{"compound": "La₄ThN₅", "space_group": "#87", "method": "r2SCAN", "net magnetic moment μ [μB per atom]": 0.00}
{"compound": "epsilon-Ni₃N", "system": "(11-21) surface", "method": "RPA, on RPBE's structures", "ΔE_ads of CO at the RPA level [eV]": -1.54}